DFT results

| formula | system | theory | remark | reaction energy E_r for occupying the vacant O site from ½Cl2 (charge state going from 0 to +1, electron chemical potential at the CBM, negative if downhill) [eV] | reaction energy E_r for occupying the vacant O site from ½Cl2 (charge state going from +2 to +1, electron chemical potential at the CBM, negative if downhill) [eV] |
|---|---|---|---|---|---|
| chlorine-on-oxygen substitutional defect in InGaZnO4 (amorphous) | mean over sites | DFT (r2SCAN) | a learned potential made the glass; not checked against measurements | -2.19 | -1.89 |
| substitutional Cl at the O site in a-InGaZnO with In:Ga:Zn = 2:1:1 | at an O site originally bonded to In at 2.02 Å, In at 2.06 Å, In at 2.12 Å | DFT (r2SCAN) | a learned potential made the glass; not checked against measurements; one site in one model | -1.05 | -1.24 |